Computed values

## HgBe2Te3 (Imm2)
PET-OMAD-S (machine-learned potential) results
mean atomic volume: 25.5 Å3/atom

## PuRh2Si2 (I4/mmm)
HSE06 results
remark: not the ground state
theoretical band gap: 0.00 eV

## La6O6SeS2 (P-31m, trigonal)
PBEsol results
Hill shear modulus: 52.57 GPa
VRH Young's modulus: 135.2 GPa
single-crystal elastic constant C11: 169.2 GPa
single-crystal elastic constant C12: 78.47 GPa
single-crystal elastic constant C13: 71.53 GPa

## GaY4Mg3 (P4/mmm, tetragonal)
r2SCAN-L results
formation energy per atom: -0.26 eV/atom

## IrSr2CdO5 (Immm, orthorhombic)
SevenNet-0 (machine-learned potential) results
remark: without LO-TO splitting
highest Γ-point phonon frequency: 685 cm^-1

## Zr2HfCo2S8 (C2/m, monoclinic)
PBEsol results
D(E) averaged from about 0.4 eV below to about 0.4 eV above EF: 0.469 states/eV per atom

## Ni2Ru2MoTaSi6 (Cm, monoclinic)
PBEsol results
D(E) averaged from about 0.4 eV below to about 0.4 eV above EF: 0.428 states/eV per atom

## Ti6RuTeSe (P-62m)
PET-OMat-S (machine-learned potential) results
aggregate shear-wave velocity VS: 2.752 km/s
ΘD (elastic): 355.9 K

## MnGa4CuSe8 (R3m, rhombohedral)
PBEsol results
D(E) averaged from about 0.4 eV below to about 0.4 eV above EF: 0.301 states/eV per atom
spin polarization around the Fermi energy: -14.08 %
maximum site-projected spin moment: 3.334 μB

## Ga2Y2Se (R-3m, rhombohedral), +3% isotropic strain within the (0001) plane
LDA results
mean atomic volume: 21.7 Å3/atom

## VPtSe3Te (Cm), +3% biaxial strain in the (100) plane, other dimensions held
rev-vdW-DF2 results
remark: doubtful: the average over energy may be far from the value at the Fermi level itself, and can even change the other way
D(E) averaged from about 0.2 eV below to about 0.2 eV above EF: 0.436 states/eV per atom
spin polarization around the Fermi energy: 48.21 %

## Sn2CuPd2Au (P3m1, trigonal), uniaxial strain ε = +0.5% along [1-100]
PBEsol results
theoretical band gap: 0.00 eV